Simulation summary

| formula | symmetry | case | method | HSE06 lattice thermal conductivity κ_lat in the c direction at 300 K from the phonon Boltzmann equation [W/mK] |
|---|---|---|---|---|
| Ag3Hg2In3Te8 | P-4 | temperature: 300 | HSE06 | 1.27 |
| ScBiS₃ | P2₁/m, No. 11 | temperature: 300 | HSE06+D3 | 1.82 |
| chalcopyrite AlAgS₂ | - | temperature: 300 | HSE06+D3 | 1.21 |
| AgCdInSe3 | Cm | temperature: 300 | HSE06 | 1.90 |
| Sr₂TeBr₂ | P3̄m1, No. 164 | temperature: 300 | HSE06 | 0.36 |
| 1:2 ordered perovskite Ta₂MgBa₃O₉ | - | temperature: 300 | HSE06 | 5.04 |
| LuLiTe₂ | P3m1, No. 156 | temperature: 300 | HSE06 | 2.81 |
| alpha-ZrS₂O₈ | - | temperature: 300 | HSE06 | 1.13 |